Computed values

[r2SCAN] ordered Zr0.5Ti0.5AsTe in #44, (100) face, 5.4 Å thick film: density of states within about 0.2 eV of the Fermi level = 0.580 states/eV per atom